Calculated properties

Q: What does HSE06 give for CsK3NiO4 (Cm)?
A: The magnetic moment per atom is 0.22 μB per atom.

Q: What does rVV10 give for a neutral native Hf interstitial in Hf$_3$PtSe$_8$ (No. 164) (36-atom simulation cell)?
A: The density of electronic states g(E) within roughly 0.4 eV on either side of the Fermi level is 0.276 states/eV per atom.